DFT results

delta-Sb2Te, S dopant on a Te site (S_Te) (3-fold site), 1 in 12
functional: HISS
remark: doubtful
density of states N(E) averaged over approximately EF ± 0.4 eV: 0.104 states/eV per atom

Ag2Ga2Se3Po [C2], As substituting for Se (site 1 of 2), 1 in 12
functional: r²SCAN+D4
remark: doubtful
cell spin magnetic moment: 0.333 Bohr magnetons
highest spin moment of any atom: 0.083 Bohr magnetons

Sr2FeNbO6 (strontium iron niobate) [P2_1/c], (010) facet, 8.3 Å film
functional: DFT-r2SCAN
remark: not the ground state
E_vac − E_CBM: 4.4 eV

RbMgBi intermetallic [P4/nmm]
functional: DFT-HSE06
E_f: -0.6 eV atom⁻¹

Au2AlGaGe2Se8 [C2]
functional: DFT-r2SCAN
volume: 25 Å^3/atom

monoclinic aluminum niobate [C2/m], Au dopant on an Al site (Au_Al), 1 in 6
functional: HSE12s
calculated largest gap near EF: 3.680 eV
calculated HOMO-LUMO gap: 3.680 eV

AlNb2C MAX phase, Fe dopant on an Al site (Fe_Al), 12.5% Fe
functional: DFT-r2SCAN
remark: doubtful
cell spin magnetic moment: 3.466 Bohr magnetons

Sc4RuZnGa2 intermetallic [R-3m], (10-10) facet, 6.7 Å film
functional: BEEF-vdW
density of states N(E) averaged over approximately EF ± 0.2 eV: 0.727 states/eV per atom

ordered Cs0.5K0.5MgSb [P4mm], neutral missing Cs atom (V_Cs), 24-atom cell, from the pure elements
functional: PBEsol+D3
formation enthalpy: 2.6 eV

AlB2-type NbB2 [P6/mmm], F substituting for B, 1 in 16
functional: DFT-r2SCAN
density of states N(E) averaged over approximately EF ± 0.4 eV: 0.260 states/eV per atom

Al3NP2 [Imm2], Ge substituting for N, 1 in 9
functional: DFT-PBEsol
remark: doubtful: the moment doesn't fit the electron count, so bands are partly filled on this k-mesh
cell spin magnetic moment: 0.612 Bohr magnetons
highest spin moment of any atom: 0.128 Bohr magnetons

G-phase Al12Mn, Cr dopant on a Mn site (Cr_Mn), 1 in 4
functional: MS-B86bl
remark: doubtful: it includes the strain energy of another functional's geometry
ΔE_sub: 0.3 eV

tantalum molybdenum boride (TaMoB) [Cmcm], (001) facet, 4.7 Å film
functional: rev-vdW-DF2
density of states N(E) averaged over approximately EF ± 0.2 eV: 0.496 states/eV per atom

hafnium chromium nitride (Hf2CrN3) [I4/mmm]
functional: DFT-r2SCAN
E_f: -1.5 eV atom⁻¹

Pb8Sn2Se6TeS3 [Pm]
functional: DFT-PBEsol
volume: 28 Å^3/atom

Ba2SbSnP(010) surface [P2_1/m], 9.2 Å film
functional: DFT-PBEsol
IP: 3.6 eV